DFT results

Task: estimate the PBEsol result for a (110)-oriented Al<sub>2</sub>Cu surface (Pmmm, no. 47) (8.7 Å film).
Answer: E<sub>surf</sub> 1.01 J/m^2

Task: estimate the PBEsol result for the (100) surface of LaTeF (P4/nmm) (4.3 Å film).
Answer: E<sub>surf</sub> 0.44 J/m^2

Task: estimate the PBEsol result for the (100) surface of Co2NiCu (I4/mmm) (6.9 Å film).
Answer: E<sub>surf</sub> 2.51 J/m^2

Q: What does vdW-DF-cx give for a (11-20)-oriented ordered Hf<sub>0.5</sub>Zr<sub>0.5</sub>N surface (P-6m2, no. 187) (7.9 Å film) (remark: doubtful: it includes the strain energy of another functional's geometry)?
A: The E<sub>surf</sub> is 3.16 J/m^2.